YZn2Al [Cmcm] by r²SCAN -> width of the hyperbolic region 0.00 eV, ⟨ε2^inter⟩ (800–2500 nm) 37
NiPd3Sn6 [No. 14] by r²SCAN -> calculated VBM–CBM gap 0.0 eV
Cl6CsErMn [No. 149] by r2SCAN+U+rVV10 -> centre of gravity of the occupied Cl 3p states with respect to the top of the valence band -2.03 eV
AgCl6Cs2Fe [No. 225] by r2SCAN+U+rVV10 -> NN Fe–Cl separation 2.41 Å, NN Ag–Cl separation 2.69 Å, NN Cs–Cl separation 3.61 Å
O4Pt2Sr [No. 88] by r²SCAN -> absorption cross section per unit volume of a small sphere in water from 400 to 700 nm 13 μm²/μm³, absorption cross section per unit volume of a small sphere in water from 700 to 1350 nm 29 μm²/μm³
Ag2Se6UY2 [No. 2] by r2SCAN+rVV10 shifted to the HSE06 gap -> refractive index at 589 nm for light polarized at 24° to a 2.61, n(589 nm) nearly ⊥ ab 2.70, refractive index n at 12° from [010] (λ = 589 nm) 2.78
CmSeCl [No. 62] by r²SCAN -> spacing between the uppermost valence band and the next one of like spin 0.17 eV
AlGeO5Y [No. 55] by HSE -> calculated VBM–CBM gap 6.0 eV
Sc4BBr6 [Pbam] by r2SCAN+rVV10 -> density of states at the Fermi energy 0.32 per eV per atom
Al14GaMg [No. 38] by r²SCAN -> unscreened free-carrier plasma energy ħω_p 9.38 eV, lowest principal unscreened plasma frequency 9.02 eV, lowest plasmon energy 15.42 eV, plasmonic quality factor −ε1/ε2 at 633 nm 3.5, solar-weighted absorptance of an optically thick sample 7 %, visible transmittance T_vis at a film thickness of 10 nm 8 %
Cl7Li2Mn2 [No. 12] by r2SCAN+U+rVV10 -> ⟨V_Bader⟩(Li) 4.0 Å3, ⟨V_Bader⟩(Mn) 11.5 Å3, ⟨V_Bader⟩(Cl) 32.4 Å3
MnRu5Si4 [P4/mmm] by r²SCAN -> d ln M/d ln V 0.89, modulus of hydrostatic compression 251 GPa
ThSi2-type BaGe2 by r²SCAN -> bulk elastic modulus 44 GPa
Co3GeMg2 [No. 194] by r²SCAN -> largest spin magnetic moment in an atom-centered sphere 1.72 μB, relative energy of the lowest-lying non-altermagnetic spin structure (lowest altermagnet taken as zero) -189 meV per magnetic atom
CNb2Se [No. 194] by r²SCAN -> occupation n_4d per Nb atom 4.1, occupied Nb 4d band centre relative to EF -3.95 eV, occupation n_2p per C atom 3.2, occupied C 2p band centre relative to EF -4.84 eV, occupation n_4p per Se atom 4.5, occupied Se 4p band centre relative to EF -5.06 eV
CsI3Li2 [No. 115] by r2SCAN+rVV10 -> occupation n_5p per Cs atom 6.0, centre of gravity of the occupied Cs 5p states with respect to the top of the valence band -7.29 eV, occupation n_5p per I atom 5.7, centre of gravity of the occupied I 5p states with respect to the top of the valence band -0.97 eV